Computed values

We ran r2SCAN+rVV10 on (Si, Sn)-codoped t-HfO2 (P42/nmc) with dopants on 6.25% and 6.25% of cation sites, respectively (cell and ions relaxed to zero stress, single Hf28Si2Sn2O64 SQS cell) (remark: the tetragonal cell is distorted, and is tetragonal only on average) and found that its average Bader charge per Si atom is 3.32 e, its average Bader charge per Hf atom is 2.74 e, its average Bader charge per Sn atom is 2.60 e and its average Bader charge per O atom is -1.38 e.
When Si-doped antipolar o-Hf0.5Zr0.5O2 (Pbca) with Si on 6.25% of cation sites and 1.56% of O sites vacant without charge compensation (cell and ions relaxed to zero stress, single Hf15Zr15Si2O63 SQS cell) is calculated with r2SCAN+rVV10, the average Bader charge per Si atom is 3.27 e, the average Bader charge per Hf atom is 2.73 e, the average Bader charge per Zr atom is 2.61 e and the average Bader charge per O atom is -1.37 e.